Simulation summary

crystal & functional & remark & I–Si distance in the transition state, breaking bond [Å] & ν_imag of the transition state (magnitude, slab frozen) [cm⁻¹] & net charge on the adsorbate at the saddle point (Bader partitioning) [e] & zero-point energy correction to the forward activation energy [eV] \\
\hline
splitting of cyclo[CH(SiI3)CHCHCHCH] into cyclo[CH(SiI2)CHCHCHCH] and atomic iodine on silicon-terminated PtSi(011) (all species adsorbed, axes b < a < c) & rev-vdW-DF2 & - & 2.96 & 41 & -1.34 & -0.04 \\
the reaction cyclo[CH(SiI)CHCHCHCH]* → cyclo[CH(Si)CHCHCHCH]* + I* on Si-terminated TaSi2(10-12) & rev-vdW-DF2 & the barrier may be too low, as DFT didn't follow the whole path & 3.61 & 12 & -1.76 & -0.01 \\
cyclo[CH(SiI2)CHCHCHCH]* → cyclo[CH(SiI)CHCHCHCH]* + I* on Si-terminated C54-TiSi2(111) & rev-vdW-DF2 & - & 3.33 & 21 & -0.52 & 0.00 \\
the reaction cyclo[CH(SiI3)CHCHCHCH]* → cyclo[CH(SiI2)CHCHCHCH]* + I* on Ru/Si-terminated CsCl-type RuSi(110) & rev-vdW-DF2 & - & 2.73 & 16 & -0.44 & -0.03 \\